a regular near-interfacial C-C bond in SiO2-on-4H-SiC model 4 (polar basal planes) (1.1 Å into the 4H-SiC from interface 1, the Si face, (0001), of 4H-SiC against SiO2, at a site bonded to 1 C + 3 Si) was studied in DFT-HSE06 (remark: one site in one model; the defect moves or rebonds away from this site; this method missed its lab check), where its isotropic part of the C-13 hyperfine tensor on the atom with the most spin, charge state +1 equals 173.8 MHz.